Calculated properties

adsorbate-free Ir(111), etch step CH3Cl(g) → CH3 (on 1 Ir) + Cl (on 3 Ir) (CH3Cl breaking its C-Cl bond), 1.02 nm² slab cell by transition-state theory on RPBE//r²SCAN+rVV10 (remark: not checked against measurements; a lower path may exist) → log10 of the reaction rate per free site (s⁻¹) from the gas at 1 Torr and 25 °C -23.8, log10 of the reaction rate per free site (s⁻¹) from the gas at 1 Torr and 250 °C -12.4, log10 of the reaction rate per free site (s⁻¹) from the gas at 1 Torr and 600 °C -6.1
α-quartz SiO2(10-10) with 7.6 vicinal silanols per nm², etch step (*O)2SiF2 + HF(g) → (*O)SiF3 + *OH (HF breaking the Si-O back bond; once the site has reacted with 1 HF), 1.31 nm² cell by transition-state theory on HSE06-D3(BJ)//r²SCAN+rVV10 with a CCSD(T) cluster correction (remark: r2SCAN+rVV10 missed its lab check on barriers) → log10 of the reaction rate per free site in s⁻¹ from the gas phase at 1 Torr and 250 °C -8.0, log10 of the reaction rate per free site in s⁻¹ from the gas phase at 1 Torr and 600 °C -3.8, log10 of the elementary-step rate constant in s⁻¹ from the adsorbed state at T = 25 °C -16.8, log10 of the elementary-step rate constant in s⁻¹ from the adsorbed state at T = 250 °C -4.3, log10 of the elementary-step rate constant in s⁻¹ from the adsorbed state at T = 600 °C 2.4
InAs (001) (beta2(2x4) reconstruction, otherwise clean), reaction H2(g) + CH3* → H* + CH4(g) (exchange with a surface group; the molecule's H atom bonds to the surface group's C atom, and the rest of the molecule stays on the surface) at a surface In atom at the trench's edge, H bonded to a neighbouring As, A = 2.96 nm² per cell by transition-state theory on RPBE//r²SCAN+rVV10 (remark: not checked against measurements) → log10 of the reaction rate per free site in s⁻¹ from the gas at 1 Torr and 400 °C -8.9, log10 of the reaction rate per free site in s⁻¹ from the gas at 1 Torr and 550 °C -6.8, log10 of the reaction rate per free site in s⁻¹ from the gas at 1 Torr and 700 °C -5.3
LiF(100) surface, ligand transfer F* + HBr → Br* + HF, which hands Br to a top Li atom (originally bonded to 5 F), 1.18 nm² slab cell by transition-state theory on ωB97M-V//r²SCAN+rVV10 (remark: r2SCAN+rVV10 missed its lab check on barriers; a lower path may exist; the saddle may be that of another motion) → log10 of the reaction rate per free site (s⁻¹) from the gas at 1 Torr and 150 °C -4.7, log10 of the reaction rate per free site (s⁻¹) from the gas at 1 Torr and 250 °C -3.2, log10 of the reaction rate per free site (s⁻¹) from the gas at 1 Torr and 350 °C -2.2, log10 k_ads→TS (s⁻¹) at 150 °C, adsorbed state as reactant 3.1, log10 k_ads→TS (s⁻¹) at 250 °C, adsorbed state as reactant 4.9, log10 k_ads→TS (s⁻¹) at 350 °C, adsorbed state as reactant 6.2
amorphous Si2N2O with 1.7 NH2, 3.4 OH and 3.4 NH per nm², etch step (*N)(*O)2SiF + H2O(g) → (*N)(*O)SiF(OH) + *OH (H2O breaking the Si-O back bond), at the Si that starts bonded to F at 1.59, O at 1.62, O at 1.62 and N at 1.70 Å, whose 1.62 Å bond breaks, 1.18 nm² cell by transition-state theory on rev-vdW-DF2//r²SCAN+rVV10 (remark: r2SCAN+rVV10 missed its lab check on barriers; its edge-sharing tetrahedra may be unusually reactive; one patch of a glass that a learned potential made; one site of one small amorphous model; the surface is metastable, as it has a lower form) → log10 of the reaction rate per free site in s⁻¹ from the gas phase at 1 Torr and 250 °C -4.5, log10 of the reaction rate per free site in s⁻¹ from the gas phase at 1 Torr and 600 °C -1.8, log10 of the elementary-step rate constant in s⁻¹ from the adsorbed state at T = 25 °C -11.0, log10 of the elementary-step rate constant in s⁻¹ from the adsorbed state at T = 250 °C -0.8, log10 of the elementary-step rate constant in s⁻¹ from the adsorbed state at T = 600 °C 4.6
otherwise Cl-covered Si(001)-2×1, reaction B(CH3)3(g) → B(CH3)2* + CH3* (dissociative adsorption) at the two atoms of one dimer (bare Si and bare Si), 2.36 nm² cell by transition-state theory on HSE06-D3(BJ)//r²SCAN+rVV10 (remark: r2SCAN+rVV10 missed its lab check on barriers) → log10 of the reaction rate per free site (s⁻¹) from the gas phase at 1 Torr and 400 °C 3.0, log10 of the reaction rate per free site (s⁻¹) from the gas phase at 1 Torr and 600 °C 2.6, log10 of the reaction rate per free site (s⁻¹) from the gas phase at 1 Torr and 800 °C 2.4, log10 of the reaction rate per free site (s⁻¹) from the gas phase at 1 Torr and 1000 °C 2.3, log10 surface reaction rate constant (s⁻¹, from the adsorbed state, 400 °C) 9.8, log10 surface reaction rate constant (s⁻¹, from the adsorbed state, 600 °C) 10.0
Ge(001)-(2×1):H, reaction SnCl2(g) + H* → SnHCl2* (insertion in a surface bond) at a surface Sn atom next to Ge, in-plane supercell area 2.56 nm² by transition-state theory on rev-vdW-DF2//r²SCAN+rVV10 (remark: not checked against measurements) → log10 of the reaction rate per free site in s⁻¹ from the gas at 1 Torr and 300 °C -3.4, log10 of the reaction rate per free site in s⁻¹ from the gas at 1 Torr and 400 °C -2.7, log10 of the reaction rate per free site in s⁻¹ from the gas at 1 Torr and 500 °C -2.1, log10 k_ads→TS (k in s⁻¹) at 300 °C 2.6, log10 k_ads→TS (k in s⁻¹) at 400 °C 4.1, log10 k_ads→TS (k in s⁻¹) at 500 °C 5.2
Ge(111) terminated with one H per outermost Ge atom, etch step (*Ge)3Ge(NH2) + HCl(g) → (*Ge)2GeCl(NH2) + *GeH (HCl breaking the Ge-Ge back bond), 1.25 nm² slab cell by transition-state theory on ωB97M-V//r²SCAN+rVV10 (remark: r2SCAN+rVV10 missed its lab check on barriers; a higher saddle may lie on the way) → log10 of the reaction rate per free site (s⁻¹) from the gas at 1 Torr and 25 °C -23.0, log10 of the reaction rate per free site (s⁻¹) from the gas at 1 Torr and 250 °C -12.1, log10 of the reaction rate per free site (s⁻¹) from the gas at 1 Torr and 600 °C -6.1, log10 k_ads→TS (s⁻¹) at 25 °C, adsorbed state as reactant -21.0, log10 k_ads→TS (s⁻¹) at 250 °C, adsorbed state as reactant -6.4, log10 k_ads→TS (s⁻¹) at 600 °C, adsorbed state as reactant 1.5
β-Si3N4(0001) terminated with 6.0 NH2/nm² and 6.0 NH/nm², etch step (*N)HfF3 + HCl(g) → *NH + HfClF3(g) (HCl breaking the last Hf-N back bond; once the site has reacted with 2 HF; Hf in place of the reacting Si atom; the site also has a dative bond to *NH2), 1.50 nm² slab cell by transition-state theory on HSE06-D3(BJ)//r²SCAN+rVV10 (remark: r2SCAN+rVV10 missed its lab check on barriers; a higher saddle may lie on the way) → log10 of the reaction rate per free site (s⁻¹) from the gas at 1 Torr and 250 °C -4.8, log10 of the reaction rate per free site (s⁻¹) from the gas at 1 Torr and 600 °C -2.1, log10 k_ads→TS (s⁻¹) at 25 °C, adsorbed state as reactant -15.6, log10 k_ads→TS (s⁻¹) at 250 °C, adsorbed state as reactant -3.5, log10 k_ads→TS (s⁻¹) at 600 °C, adsorbed state as reactant 3.0
adsorbate-free Ag(111), reaction AlMe3 → AlMe2* + Me* (dissociative adsorption), in-plane supercell area 1.15 nm² by transition-state theory on r²SCAN+rVV10 (remark: this method missed its lab check on barriers) → log10 of the reaction rate per free site in s⁻¹ from the gas at 1 Torr and 100 °C 1.3, log10 of the reaction rate per free site in s⁻¹ from the gas at 1 Torr and 200 °C 1.3, log10 of the reaction rate per free site in s⁻¹ from the gas at 1 Torr and 300 °C 1.3, log10 of the reaction rate per free site in s⁻¹ from the gas at 1 Torr and 400 °C 1.3, log10 k_ads→TS (k in s⁻¹) at 100 °C 1.8, log10 k_ads→TS (k in s⁻¹) at 200 °C 4.3
hydroxylated α-Al2O3(0001), with 15.3 bridging OH per nm², reaction O-H* + GeH4 → O-GeH3* + H2 (first ligand exchange), 1.37 nm² cell by transition-state theory on HSE06-D3(BJ)//r²SCAN+rVV10 (remark: r2SCAN+rVV10 missed its lab check on barriers) → log10 of the reaction rate per free site (s⁻¹) from the gas phase at 1 Torr and 100 °C -21.1, log10 of the reaction rate per free site (s⁻¹) from the gas phase at 1 Torr and 200 °C -16.3, log10 of the reaction rate per free site (s⁻¹) from the gas phase at 1 Torr and 300 °C -13.1, log10 of the reaction rate per free site (s⁻¹) from the gas phase at 1 Torr and 400 °C -10.8, log10 surface reaction rate constant (s⁻¹, from the adsorbed state, 100 °C) -16.1, log10 surface reaction rate constant (s⁻¹, from the adsorbed state, 200 °C) -10.5
GaN(10-10), with one NH2 on each top Ga and one H on each top N, reaction N-GaMe2* + N → N-GaMe(CH2)* + NH (hydrogen abstraction by a radical; following N-H* + GaMe3 → N-GaMe2* + CH4; the grafted Ga is bonded to one N and one NH2 of the surface), 0.99 nm² cell by transition-state theory on rev-vdW-DF2//r²SCAN+rVV10 (remark: not checked against measurements; the products lie above the transition state) → log10 of the reaction rate per free site (s⁻¹) from the gas phase at 1 Torr and 100 °C -0.4, log10 of the reaction rate per free site (s⁻¹) from the gas phase at 1 Torr and 200 °C 0.7, log10 of the reaction rate per free site (s⁻¹) from the gas phase at 1 Torr and 300 °C 1.5, log10 of the reaction rate per free site (s⁻¹) from the gas phase at 1 Torr and 400 °C 2.1
otherwise hydrogen-covered InN(0001) surface, reaction N2H4(g) + CH3* → N2H3* + CH4(g) (exchange with a surface group; the molecule's H atom bonds to the surface group's C atom, and the rest of the molecule stays on the surface) at a surface In atom, H on 3 of every 4 surface atoms, including a neighbouring In, 1.30 nm² slab cell by transition-state theory on rev-vdW-DF2//r²SCAN+rVV10 (remark: not checked against measurements) → log10 of the reaction rate per free site in s⁻¹ from the gas at 1 Torr and 400 °C 2.6, log10 of the reaction rate per free site in s⁻¹ from the gas at 1 Torr and 550 °C 2.3, log10 of the reaction rate per free site in s⁻¹ from the gas at 1 Torr and 700 °C 2.2, log10 k_ads→TS (k in s⁻¹) at 400 °C 3.9, log10 k_ads→TS (k in s⁻¹) at 550 °C 5.5, log10 k_ads→TS (k in s⁻¹) at 700 °C 6.6
otherwise H-passivated diamond(001)-2×1, reaction NH3(g) → NH2* + H* (dissociative adsorption) at the two atoms of one dimer (bare C and bare C), in-plane supercell area 1.01 nm² by transition-state theory on ωB97M-V//r²SCAN+rVV10 (remark: r2SCAN+rVV10 missed its lab check on barriers) → log10 of the reaction rate per free site in s⁻¹ from the gas at 1 Torr and 700 °C 0.2, log10 of the reaction rate per free site in s⁻¹ from the gas at 1 Torr and 900 °C 0.7, log10 of the reaction rate per free site in s⁻¹ from the gas at 1 Torr and 1100 °C 1.0
monoclinic HfO2(001) hydroxylated to 7.6 bridging OH/nm², reaction O-AlMe(OiPr)* + H2O → O-Al(OH)(OiPr)* + CH4 (co-reactant's ligand exchange; following O-H* + AlMe2(OiPr) → O-AlMe(OiPr)* + CH4; the grafted Al is bonded to two O and one OH of the surface), A_cell = 1.06 nm² by transition-state theory on HSE06-D3(BJ)//r²SCAN+rVV10 (remark: r2SCAN+rVV10 missed its lab check on barriers; the barrier may be largely the molecule's release from another site) → log10 of the reaction rate per free site (s⁻¹) from the gas phase at 1 Torr and 200 °C 0.9, log10 of the reaction rate per free site (s⁻¹) from the gas phase at 1 Torr and 300 °C 1.2, log10 of the reaction rate per free site (s⁻¹) from the gas phase at 1 Torr and 400 °C 1.4, log10 surface reaction rate constant (s⁻¹, from the adsorbed state, 100 °C) -1.1, log10 surface reaction rate constant (s⁻¹, from the adsorbed state, 200 °C) 2.0, log10 surface reaction rate constant (s⁻¹, from the adsorbed state, 300 °C) 4.0
4H-SiC(0001) with every top-layer Si capped by one OH, reaction O-H* + Si2Cl6 → O-Si(SiCl3)Cl2* + HCl (first ligand exchange; SiCl3 = trichlorosilyl), A_cell = 0.98 nm² by transition-state theory on HSE06-D3(BJ)//r²SCAN+rVV10 (remark: r2SCAN+rVV10 missed its lab check on barriers; on the hexagonally stacked one of this polytype's two terraces) → log10 of the reaction rate per free site (s⁻¹) from the gas phase at 1 Torr and 100 °C -16.7, log10 of the reaction rate per free site (s⁻¹) from the gas phase at 1 Torr and 200 °C -13.3, log10 of the reaction rate per free site (s⁻¹) from the gas phase at 1 Torr and 300 °C -11.1, log10 of the reaction rate per free site (s⁻¹) from the gas phase at 1 Torr and 400 °C -9.6, log10 surface reaction rate constant (s⁻¹, from the adsorbed state, 100 °C) -12.0, log10 surface reaction rate constant (s⁻¹, from the adsorbed state, 200 °C) -7.1